Computed values

Formula & Case & Functional & Remark & Result \\
\hline
Cu diffusion along the coincidence interface of Ru(0001) with β-Si3N4(0001) & commensurate 25:3 interface supercell, rotated 30°, Si$_3$N$_4$ strained 2.6%/2.6% & RPBE & the same calculation in r2SCAN missed its lab check; an idealized interface & energy of the substitutional Cu above the most stable state of Cu there 0.00 eV; energy of the pair of substitutional Cu and a vacancy on Ru sites above the most stable state of Cu there 0.89 eV; energy of the Cu interstitial or interstitialcy above the most stable state of Cu there 1.01 eV \\
Cu diffusion along the coincidence interface of Ru(0001) with Ta-terminated WC-type TaN(0001) & matched at 16:13 surface cells, rotated by 13.9°, TaN strained by 2.2% and 2.2% & r²SCAN & this method missed its lab check; an idealized interface & energy of the substitutional Cu above the most stable state of Cu there 0.00 eV \\
copper grain-boundary diffusion along the CSL Σ5 (210)[001] symmetric tilt boundary in face-centred cubic rhodium & - & PBEsol & the same calculation in r2SCAN missed its lab check & energy of the substitutional Cu above the most stable state of Cu there 0.00 eV; energy of the pair of substitutional Cu and a vacancy on Rh sites above the most stable state of Cu there 1.22 eV; energy of the Cu interstitial or interstitialcy above the most stable state of Cu there 0.33 eV \\